{"compound": "Ir2Sc3Zn(101) surface", "space_group": "P4/mmm", "system": "film thickness 9.1 Å", "method": "HSE12", "remark": "doubtful: it includes the strain energy of another functional's geometry", "specific surface energy [J/m2]": 2.21}
{"compound": "γ-Nb5Si3", "system": "substitutional Ge impurity at the Si site, site fraction 1/12", "method": "HSE06", "remark": "doubtful: the cells may differ in a second way, such as a distortion that only some of them made, so their differences needn't come from the stated change", "near-Fermi-level density of states (DOS, window half-width ≈ 0.4 eV) [states/eV per atom]": 0.402}
{"compound": "HfAgZn", "space_group": "P-6m2", "system": "(11-20) surface, 9.0 Å film", "method": "r²SCAN", "theoretical band-gap energy [eV]": 0.00}
{"compound": "GaNV3", "space_group": "Cmcm", "method": "PBEsol", "near-Fermi-level density of states (DOS, window half-width ≈ 0.4 eV) [states/eV per atom]": 0.771}
{"compound": "hcp Er(10-10) surface", "system": "film thickness 6.1 Å", "method": "PBEsol", "theoretical band-gap energy [eV]": 0.00, "experimental value": "bulk Er (P63/mmc): band gap 0 eV (a metal, no gap)"}
{"compound": "Nb2S8SnZr", "space_group": "P3m1", "system": "substitutional Al impurity at the Sn site, site fraction 1/4", "method": "HSE06+D3(BJ)", "remark": "doubtful: it includes the strain energy of another functional's geometry", "energy of substitution [eV]": -1.13}
{"compound": "Al2B2CaO7", "space_group": "R32", "system": "substitutional Cd impurity at the Al site, site fraction 1/8", "method": "r²SCAN+D3(BJ)-ATM", "total spin magnetic moment of the cell [Bohr magnetons]": 1, "maximum local spin moment [Bohr magnetons]": 0.495}
{"compound": "Cl3KMg", "space_group": "P4/mbm", "method": "r²SCAN", "theoretical maximum bandgap in the neighbourhood of the Fermi energy [eV]": 5.467, "theoretical highest occupied to lowest unoccupied eigenvalue gap [eV]": 5.467}
{"compound": "K2NaBi", "space_group": "P63/mmc", "system": "neutral Na vacancy, 32-atom cell", "method": "r²SCAN", "average displacement of first-nearest-neighbor atoms away from the defect site [Å]": 0.127, "maximum host-atom displacement [Å]": 0.204}
{"compound": "AlRh3", "space_group": "P4/mbm", "system": "substitutional Cd impurity at the Al site, site fraction 1/8", "method": "PBEsol", "near-Fermi-level density of states (DOS, window half-width ≈ 0.4 eV) [states/eV per atom]": 0.914}
{"compound": "Ir3Zn(100) surface", "space_group": "I4/mmm", "system": "film thickness 3.8 Å", "method": "vdW-DF3-opt2", "remark": "doubtful: it includes the strain energy of another functional's geometry", "specific surface energy [J/m2]": 2.51}
{"compound": "CaSr8", "space_group": "I4/mmm", "method": "PBEsol", "formation energy from the elements [eV atom⁻¹]": 0.00}
{"compound": "BaAu3Bi3", "space_group": "P63/m", "system": "(0001) surface, 12.0 Å film", "method": "HSE06", "theoretical band-gap energy [eV]": 0.00}
{"compound": "AtNTh", "space_group": "P4/nmm", "system": "two-dimensional crystal, 2 ML", "method": "HSE06+D3(BJ)", "CBM effective mass [mₑ]": 0.46}
{"compound": "Ni2O7V2", "space_group": "C2/m", "method": "PBEsol", "maximum local spin moment [Bohr magnetons]": 1.485}
{"compound": "CeMnNi4", "space_group": "F-43m", "system": "substitutional Ba impurity at the Ce site, site fraction 1/4", "method": "PBEsol", "cell length a [Å]": 6.901, "mean dopant-site bond length (CN = 16) [Å]": 2.970, "relative change in mean atomic volume [%]": 2.474}